Calculated properties

Ba$_5$ZrN$_4$F$_2$ (Amm2), electrons in the conduction band by r2SCAN + SOC → Seebeck coefficient at 300 K and a carrier concentration of 1e+18 cm⁻³ -443 μV K⁻¹, Seebeck coefficient at 300 K and a carrier concentration of 1e+19 cm⁻³ -250 μV K⁻¹, Seebeck coefficient at 300 K and a carrier concentration of 1e+20 cm⁻³ -92 μV K⁻¹, Seebeck coefficient at 300 K and a carrier concentration of 1e+21 cm⁻³ -24 μV K⁻¹
Ag$_3$SbS$_4$ (Pmn2$_1$) by r2SCAN → phonon free energy F$_{ph}$(50 K) 27 meV/atom, phonon free energy F$_{ph}$(100 K) 20 meV/atom, phonon free energy F$_{ph}$(200 K) -6 meV/atom, phonon free energy F$_{ph}$(298 K) -43 meV/atom, phonon free energy F$_{ph}$(600 K) -199 meV/atom, phonon free energy F$_{ph}$(1000 K) -466 meV/atom
LiPd (P$\bar{6}$m2) by r2SCAN → u$_{rms}$ of Li along c at 298 K 0.116 Å, r.m.s. amplitude of thermal vibration of Li transverse to the c-axis at T = 298 K 0.129 Å, u$_{rms}$ of Pd along c at 298 K 0.095 Å, r.m.s. amplitude of thermal vibration of Pd transverse to the c-axis at T = 298 K 0.082 Å
Ag$_2$InGaO$_4$ (P$\bar{3}$m1) by r2SCAN + SOC (remark: The undoped crystal's own electrons and holes change the coefficient by 10 μV/K or more up to 10¹⁸ per cm³ at 600 K and up to 10¹⁹ at 900 K, and the second set's often at heavier doping and lower temperature too. Those values, of which some even have their sign reversed, hang on the gap, and on giving electrons and holes the same relaxation time. r2SCAN usually makes a gap too narrow. HSE06 gives these bands a gap of 1.74 eV) → number density of carriers of each sign without doping at 600 K 4.8e+16 per cm³, number density of carriers of each sign without doping at 900 K 1.2e+18 per cm³
Sn2Te5 (C2/m), holes by r2SCAN + SOC (remark: The undoped crystal's own electrons and holes change the coefficient by 10 μV/K or more up to 10¹⁸ per cm³ at 300 K, up to 10¹⁹ at 600 K and up to 10¹⁹ at 900 K, and the second set's often at heavier doping and lower temperature too. Those values hang on the gap, and on giving electrons and holes the same relaxation time. r2SCAN usually makes a gap too narrow. HSE06 gives these bands a gap of 0.32 eV) → maximum S²σ/τ at 300 K for abs(S) ≥ 100 μV/K 3.3 ×10¹⁰ W/(m K² s), maximum S²σ/τ at 600 K for abs(S) ≥ 100 μV/K 8.0 ×10¹⁰ W/(m K² s), maximum S²σ/τ at 900 K for abs(S) ≥ 100 μV/K 36 ×10¹⁰ W/(m K² s)
CsYbCoS$_3$ (Cmcm), T/K = 300 by r2SCAN+rVV10 → median group velocity of heat-carrying phonons along the direction of lowest thermal conductivity 1.3 km/s, median relaxation time τ of the heat carriers in the most thermally resistive direction 21 ps
Hg$_2$P$_3$Cl (C2/c) by r2SCAN + SOC → Seebeck coefficient S (undoped, DOS scattering, 900 K) -539 μV K⁻¹
RbLiCrO$_4$ (P31c) by r2SCAN → heat capacity per unit mass at constant volume and 298 K 0.621 J/g·K